DFT results

A surface Co atom (bonded to H and 7 Si; 0.6 Å below the adsorbate-free surface's top heavy atom) beside reacted H2S (split into SH (on Co and Si) and H (on Co)) on clean Si-Co-Si trilayer-terminated CoSi₂(111) (surface concentration Γ = 0.91 nm⁻²) was studied in r2SCAN+rVV10 (remark: other products may be lower), where its bond length Co-H equals 1.58 Å, its shortest bond length Co-Si equals 2.23 Å and its longest bond length Co-Si equals 2.35 Å.